Calculated properties

InCu2BaSe4 (#121)
functional: r2SCAN+rVV10
volume-normalized absorption cross section of a small nanosphere in water (400–700 nm): 8.5 μm²/μm³
volume-normalized absorption cross section of a small nanosphere in water (700–1350 nm): 2.6 μm²/μm³

Cu2Pt7Ba3 (#166)
functional: r2SCAN
unscreened Drude plasma frequency ħω_p: 2.76 eV
lowest unscreened intraband plasma energy over electric-field directions: 1.86 eV
ħω of the lowest plasmon: 11.73 eV
negative of the ratio of the real to the imaginary part of the permittivity at 633 nm: 0.08
αs (opaque sample): 45 %
daylight transmission at 10 nm thickness: 21 %

Bi2AcRb3Se6 (#12)
functional: r2SCAN+rVV10
per-atom electron population of the occupied Rb(4p) states: 6.0
occupied Rb 4p band centre relative to the VBM: -10.32 eV
per-atom electron population of the occupied Bi(6s) states: 2.0
occupied Bi 6s band centre relative to the VBM: -9.53 eV
per-atom electron population of the occupied Bi(6p) states: 2.2
per-atom electron population of the occupied Ac(6d) states: 1.8

Zr5Sc3 (#65)
functional: r2SCAN
mean Bader charge on scandium atoms: 1.08 e
mean Bader charge on zirconium atoms: -0.65 e